Calculated properties

compound & space group & system & experiment & functional & remark & result \\
\hline
MoVS2Se2 & P-6m2 & neutral Mo_S, 24-atom cell & - & rev-vdW-DF2 & - & electronic density of states near the Fermi level (within about 0.4 eV) 0.519 states/eV per atom; net μ_spin per cell 0.002 μ_B; maximum site-projected spin moment 0.001 μ_B \\
TaWMo2N4 & P3m1 & - & - & DFT (PBEsol) & - & electronic density of states near the Fermi level (within about 0.4 eV) 0.319 states/eV per atom \\
Sn3CGe2 & F222 & - & - & r2SCAN+D3(BJ) & - & electronic density of states near the Fermi level (within about 0.4 eV) 0.132 states/eV per atom \\
diamond-cubic germanium & - & - & shear modulus 53.82 GPa (298 K, quasi-isotropic), Young's modulus 129 GPa, C11 129 GPa (cubic, single crystal, 298 K), C12 48.3 GPa (diamond, 300 K), C44 67 GPa (cubic, single crystal, 298 K, adiabatic) & GFN1-xTB (tight binding) & - & electronic density of states near the Fermi level (within about 0.4 eV) 0.061 states/eV per atom; Voigt–Reuss–Hill shear modulus 33.08 GPa; Hill-averaged Young's modulus 85.65 GPa; elastic tensor component C11 104.2 GPa; elastic tensor component C12 52.02 GPa; elastic tensor component C44 38.78 GPa \\
Pt2S2SeTe & P3m1 & - & - & r2SCAN meta-GGA & - & electronic density of states near the Fermi level (within about 0.4 eV) 0.216 states/eV per atom \\
AuZnP3 & C2/m & - & - & DFT (PBEsol) & - & electronic density of states near the Fermi level (within about 0.4 eV) 0.263 states/eV per atom \\
CuAl2-type chromium diantimonide(101) & - & 4.2 Å film & - & DFT (PBEsol) & - & electronic density of states near the Fermi level (within about 0.4 eV) 0.596 states/eV per atom; spin polarization near the Fermi level 29.69 %; maximum site-projected spin moment 3.527 μ_B \\
Zr2As3Se & P4mm & neutral As vacancy (8-fold site), 24-atom cell & - & optB88-vdW & - & electronic density of states near the Fermi level (within about 0.4 eV) 0.268 states/eV per atom \\
CoAuSi2 & Pmn21 & - & - & DFT (PBE) & doubtful: the average over energy may be far from the value at the Fermi level itself, and can even change the other way & electronic density of states near the Fermi level (within about 0.4 eV) 0.359 states/eV per atom \\
PtPdGeSi & P21/m & - & - & DFT (PBEsol) & - & electronic density of states near the Fermi level (within about 0.4 eV) 0.272 states/eV per atom \\
Pd3Ga7 & Im-3m & neutral Va_Ga (4-fold site), 40-atom cell & - & DFT (PBEsol) & - & electronic density of states near the Fermi level (within about 0.4 eV) 0.305 states/eV per atom \\
Hf2P3I3 & Pm & Se_I (next to 4 Hf), 16.7% Se & - & optB86b-vdW & - & electronic density of states near the Fermi level (within about 0.4 eV) 0.230 states/eV per atom \\
L21 LuAu2In & - & Al_In, 1 in 8 & - & r2SCAN meta-GGA & - & electronic density of states near the Fermi level (within about 0.4 eV) 0.349 states/eV per atom \\
Li3Al2 & R-3m & Si substituting for Al, 1 in 14 & - & DFT (PBEsol) & - & electronic density of states near the Fermi level (within about 0.4 eV) 0.177 states/eV per atom \\
In3P2As & P-3m1 & neutral Va_P, 24-atom cell & - & LAK & doubtful & electronic density of states near the Fermi level (within about 0.4 eV) 0.265 states/eV per atom \\
TaNb3N4 & Imm2 & - & - & optB88-vdW & - & electronic density of states near the Fermi level (within about 0.4 eV) 0.194 states/eV per atom \\
TaW3S6Te2 & P3m1 & - & - & PBE+D3(BJ) & doubtful & electronic density of states near the Fermi level (within about 0.4 eV) 0.252 states/eV per atom \\
NaAlSi & P4/nmm & neutral O_i, 24-atom cell & - & r2SCAN meta-GGA & - & electronic density of states near the Fermi level (within about 0.4 eV) 0.128 states/eV per atom \\
TiTaC2 & Pmmn & vanadium substitutional on Ti, 1 in 8 & - & r2SCAN+SOC & - & electronic density of states near the Fermi level (within about 0.4 eV) 0.293 states/eV per atom \\
NbSiC2 & P3m1 & Zr_Nb (site 1 of 2), 1 in 8 & - & DFT (PBEsol) & - & electronic density of states near the Fermi level (within about 0.4 eV) 0.347 states/eV per atom \\
Nb2CS2 & - & sheet & - & WC & - & electronic density of states near the Fermi level (within about 0.4 eV) 0.298 states/eV per atom \\
CoNiGe2Si2 & R3m & Pd_Co, 1 in 4 & - & RPBE & - & electronic density of states near the Fermi level (within about 0.4 eV) 0.338 states/eV per atom \\
ZrTiN2 & R-3m & - & - & DFT (PBEsol) & - & electronic density of states near the Fermi level (within about 0.4 eV) 0.402 states/eV per atom \\
cubic Laves phase Au2Bi & - & - & - & WC & doubtful & electronic density of states near the Fermi level (within about 0.4 eV) 0.225 states/eV per atom \\
AlB2P2As & Cm & Si_P (4-fold site), under +3% of biaxial strain in the (10-10) plane (on the ordered crystal's own axes), 1 in 8 & - & PBE+D3 & - & electronic density of states near the Fermi level (within about 0.4 eV) 0.189 states/eV per atom \\
MnAl6 & Cmcm & Ti_Mn, 1 in 4 & - & DFT (PBEsol) & - & electronic density of states near the Fermi level (within about 0.4 eV) 0.454 states/eV per atom \\
6R-calcium disilicide & R-3m & - & - & r2SCAN meta-GGA & - & electronic density of states near the Fermi level (within about 0.4 eV) 0.147 states/eV per atom \\
Ta2Nb2AsP3 & C2 & - & - & r2SCAN meta-GGA & - & electronic density of states near the Fermi level (within about 0.4 eV) 0.182 states/eV per atom \\
A15 trimolybdenum silicide & - & As_Si, 1 in 8 & - & DFT (PBEsol) & - & electronic density of states near the Fermi level (within about 0.4 eV) 0.515 states/eV per atom \\
aluminum diboride & P6/mmm & Cd_Al, 1 in 8 & - & DFT (PBEsol) & - & electronic density of states near the Fermi level (within about 0.4 eV) 0.140 states/eV per atom \\
stannous oxide & - & F_O in a sheet, 12.5% F & - & DFT (PBEsol) & - & electronic density of states near the Fermi level (within about 0.4 eV) 0.262 states/eV per atom \\
TiReSi & P-62m & neutral Re_Si (6-fold site), 27-atom cell & - & AM05 & - & electronic density of states near the Fermi level (within about 0.4 eV) 0.384 states/eV per atom \\